At the DFT-PBEsol level, the orthorhombic SbVSe4 (110) surface (space group Imma) (10.3 Å film) shows a surface energy per unit area of 0.21 J/m2.

According to DFT-r2SCAN, Pt2SSe2Te (space group Cm) has a near-Fermi-level density of states (DOS, window half-width ≈ 0.4 eV) of 0.230 states/eV per atom.

According to r2SCAN+D3(BJ), a sheet of Sn2S3Se (space group Cm) (2 layers) has a cleaving energy of 0.30 J/m2.

At the DFT-PBE level, a (10-10) slab of Ta2C (about 8 Å thick) shows an E_vac − EF of 3.69 eV.

At the DFT-PBEsol level, the (110) surface of IrCuAl2 (space group P4/mmm) (6.3 Å film) shows an average nearest-neighbor distance of 2.544 Å, a geometric slab thickness excluding atomic radii of 4.456 Å and a shortest interatomic distance of 2.507 Å.

According to DFT-r2SCAN, orthorhombic SnSiGe2 (space group Imm2) has a cell volume per atom of 24.9 Å^3/atom.

At the DFT-PBEsol level, the ferroelectric orthorhombic HfO2 (100) surface (5.2 Å film) shows an E_vac − E_CBM of 3.45 eV. As measured, HfO2 (phase not stated) has an electron affinity of 2.7 eV.

According to revPBE, the fcc Fe (001) surface (space group Fm-3m) (3.5 Å film) (remark: not the ground state) has a surface energy per unit area of 1.81 J/m2. Measurements on Fe (γ, Fm-3m) find a mean surface energy of 2.1 J/m² (polycrystal).

At the DFT-PBEsol level, the (11-20) surface of Ga2PAs (space group P3m1) (7.8 Å film) shows a surface energy per unit area of 0.66 J/m2.

According to DFT (LDA), As at the Te position (site 6 of 6) in monoclinic Mg3Cd5Se2Te6 (space group Cm) (1 in 18) has an a of 7.652 Å, a lattice parameter b of 4.419 Å, a c-axis length of 29.16 Å, an avg. dopant–NN distance (4 neighbors) of 2.543 Å and a change in average atomic volume of -1.162 %.

According to PET-MAD-S 1.6+D3(BJ) (machine-learned potential), a 2D form of orthorhombic Cu2WS2Se2 (space group Cmm2) (2 layers) has a cleaving energy of 0.38 J/m2.

At the DFT-PBEsol level, the (110) surface of MnCoNi2B2 (space group Fmm2) (3.6 Å film) shows an average nearest-neighbor distance of 1.956 Å, a geometric slab thickness excluding atomic radii of 2.489 Å and a shortest interatomic distance of 1.827 Å.

According to HSE06@PBE, a 2D form of rhombohedral In2SeS (space group R3m) (3 layers) has a calculated minimum direct energy gap of 1.577 eV.

At the DFT-PBE level, the rhombohedral RhCo4Ni2 (11-20) surface (space group R3m) (6.4 Å film) shows an E_vac − EF of 4.46 eV.

At the DFT-r2SCAN level, Bi substituting for Sn (site 1 of 2) in Sn3N4 (space group P31c) (1 in 12) (remark: doubtful) shows a net spin magnetization integrated over the cell of 0.489 μ_B and a highest spin magnetic moment among all atomic sites of 0.117 μ_B.

According to DFT-PBEsol, a (10-10) slab of Ti (about 13 Å thick, with Ag for the outermost Ti) has an E_vac − EF of 4.41 eV.